DFT results

PBEsol+D3(BJ) gives ordered NaSn0.5Ge0.5Cl3 (R3, No. 146) (-1.5% uniaxial strain parallel to [1-100]) a calculated lowest direct band-gap energy E_dir of 3.683 eV.
SG4 gives Sn1 Sr4 Te5 (I4/mmm, No. 139) (+0.75% uniaxial strain parallel to [001]) an elastic strain energy of 0.510 meV atom⁻¹ and an applied uniaxial stress (σ > 0 for tension) of 0.648 GPa.
r2SCAN gives Fe2 Ga1 Zr1 (Fm-3m, No. 225) (remark: without LO-TO splitting) an ω_max(Γ) of 245 cm⁻¹.
r2SCAN predicts that Ge1 Mo1 Si5 Ti2 (C2, No. 5) has an EPC constant λ of 0.263 and an electronic mean free path ℓ at room temperature of 13.49 nm.